DFT results

Si dangling bond (backed by three O) near the interface of SiO2 on Si(001) under 1.5% biaxial compression, 3.3 Å deep in a-SiO2, measured from interface 2; r2SCAN (remark: one site in one model; one charge is only metastable; the same calculation in HSE06 missed its lab check); Fermi energy relative to the Si VBM at which charge states +1 and 0 are equally stable -0.38 eV; Fermi energy relative to the Si VBM at which charge states 0 and -1 are equally stable 1.44 eV